RPBE on r²SCAN geometries gives the recoil ejection of N from the surface of initially bare Mo(100), then modified (added N: 2.5 per nm²) (kick along the outward normal to the N atom, which has 5 N-Mo bonds to the surface and is outermost, 0.79 nm² cell at 0 K) (remark: the same calculation in r2SCAN missed its lab check on differences between elements' cohesive energies) a single-point removal energy of neutral N with no geometry optimization of 7.29 eV.
DFT-r2SCAN predicts that the recoil ejection of HfF2 from the surface of fluorinated monoclinic HfO2(001), with 7.6 bridging F per nm² (kick along the outward normal to the group HfF2 as a whole with ligands that it shared with its neighbours, which has 4 Hf-O and 2 F-Hf bonds to the surface and whose Hf lies 1.13 Å below the highest atom, 1.06 nm² cell at 0 K) (remark: not checked against measurements) has a ΔE for removal of neutral HfF$_2$ to infinity (all atoms frozen) of 17.64 eV.
PBEsol on r²SCAN geometries gives the recoil ejection of Cl from the surface of initially clean Si(100)-p(2×2) (asymmetric dimers) with 8.5 Cl/nm² added (T = 0 K, cell area A = 1.18 nm², outward recoil ⊥ surface, outermost Cl bound to 1 surface Si) (remark: the same calculation in r2SCAN missed its lab check on differences between elements' cohesive energies) a single-point removal energy of neutral Cl with no geometry optimization of 4.62 eV.
r²SCAN+rVV10 on r²SCAN geometries predicts that the recoil ejection of AlF from the surface of rearranged form of amorphous Al2O3 with F, then modified (O replaced by 2 F: 0.9 per nm²) (Al at z$_{top}$ − 3.95 Å (z$_{top}$ = highest atom), AlF kicked as one unit along the outward normal with its shared ligands, bonded to the surface via 3 Al-O, 1 Al-F and 1 F-Al, A = 1.11 nm², T = 0 K) (remark: not checked against measurements; a learned potential made the glass) has a ΔE for removal of neutral AlF to infinity (all atoms frozen) of 14.44 eV.
PBEsol on r²SCAN geometries predicts that the recoil ejection of F from the surface of fluorinated bixbyite In2O3(111), with 10.1 F per nm² (1.78 nm² slab at 0 K, F launched along the outward normal from 0.39 Å below the top atom, 2 bonds to substrate In) (remark: not checked against measurements) has a single-point removal energy of neutral F with no geometry optimization of 5.13 eV.
PBEsol on r²SCAN geometries predicts that the recoil ejection of H from the surface of (100)-oriented Si$_{0.5}$Ge$_{0.5}$ (2×1 reconstruction, starting termination of one H per dimer atom, subsequent HF uptake of 2.4 nm⁻²) (momentum imparted along the outward normal to H lying 1.66 Å below the uppermost atom and held to the surface by 1 H-Ge bond, 1.22 nm² surface cell at 0 K) (remark: not checked against measurements) has a single-point removal energy of neutral H with no geometry optimization of 3.19 eV.
DFT-r2SCAN gives the recoil ejection of F from the surface of initially bare cubic TaN(100), then modified (N replaced by 3 F: 2.6 per nm²) (T = 0 K, cell area A = 0.77 nm², outward recoil ⊥ surface, outermost F bound to 1 surface Ta) (remark: not checked against measurements; r2SCAN probably overstates the slab's magnetism) a single-point removal energy of neutral F with no geometry optimization of 6.09 eV.
r²SCAN+rVV10 on r²SCAN geometries predicts that the recoil ejection of Al from the surface of AlN(10$\bar{1}$0) with one OH on each top Al and one H on each top N (0.93 nm² slab at 0 K, Al launched along the outward normal from 3.09 Å below the top atom, 4 bonds to substrate N) (remark: not checked against measurements) has a single-point removal energy of neutral Al with no geometry optimization of 14.11 eV.
DFT-r2SCAN predicts that the recoil ejection of O from the surface of fluorinated wurtzite ZnO(0001), with 5.6 bridging F per nm² (1.08 nm² slab at 0 K, O launched along the outward normal from 1.69 Å below the top atom, 4 bonds to substrate Zn) (remark: not checked against measurements) has a single-point removal energy of neutral O with no geometry optimization of 6.97 eV.
PBEsol on r²SCAN geometries gives the recoil ejection of F from the surface of clean Al(111) surface after addition of 29.0 F/nm² (momentum imparted along the outward normal to the topmost atom, F, held to the surface by 2 F-Al bonds, 0.83 nm² surface cell at 0 K) (remark: the same calculation in r2SCAN missed its lab check on differences between elements' cohesive energies) a single-point removal energy of neutral F with no geometry optimization of 8.06 eV.
HSE06 on r²SCAN geometries predicts that the recoil ejection of GeF from the surface of initially clean Ge(100)-p(2×2) (asymmetric dimers) with 1.6 F/nm² added (GeF recoiling as a unit along the outward normal, bound to the surface by 3 Ge–Ge bonds, its Ge initially 1.68 Å below the uppermost atom, 1.28 nm² supercell at 0 K) (remark: the same calculation in r2SCAN missed its lab check on differences between elements' cohesive energies) has a ΔE for removal of neutral GeF to infinity (all atoms frozen) of 4.70 eV.
DFT-r2SCAN predicts that the recoil ejection of S from the surface of clean Cu(111) surface after addition of 1.5 S/nm² (momentum imparted along the outward normal to the topmost atom, S, held to the surface by 3 S-Cu bonds, 0.66 nm² surface cell at 0 K) (remark: this method missed its lab check on differences between elements' cohesive energies) has a single-point removal energy of neutral S with no geometry optimization of 4.59 eV.